the O interstitial near the amorphous HfO2/monolayer WS2 interface (0.1 Å into the monolayer WS2 from interface 1, bonded to 1 S at charge 0, bonded to 1 H + 1 Hf at charge -2) was studied in HSE06+D3(BJ) (remark: one site in one model; a metastable level; its depth differs with its charge; this method missed its lab check), where its CTL (0/-1) referenced to the VBM of single-layer WS2 equals 2.04 eV, its adiabatic (0/-1) trap level below the monolayer WS2 conduction band equals 0.03 eV, its 0/-1 CTL referenced to the VBM of amorphous HfO2 equals 3.30 eV and its E_CBM(a-HfO2) − ε(0/-1) equals 2.26 eV.